First-principles data

Mo(110) (clean surface), surface Mo atom (bonded to 10 Mo, and to P and Cl of the adsorbate; 0.1 Å above the adsorbate-free surface's top heavy atom) beside reacted PCl3 (split into P (on Mo) and 3 × Cl (on Mo)), surface coverage 0.89 nm⁻²; r2SCAN ΔSCF on r2SCAN+rVV10 geometries (remark: its lab check passed, but had no case like this; other products may be lower); binding energy of the Mo 3d5/2 photoemission line (zero at the Fermi level, calibrated using one measured line) 227.86 eV; binding energy offset of the molybdenum 3d5/2 photoemission peak from the substrate's own peak -0.04 eV; initial-state part of BE(Mo 3d5/2) − BE(substrate Mo 3d5/2) 0.07 eV; final-state (screening) contribution to the Mo 3d5/2 binding energy shift from the substrate line -0.11 eV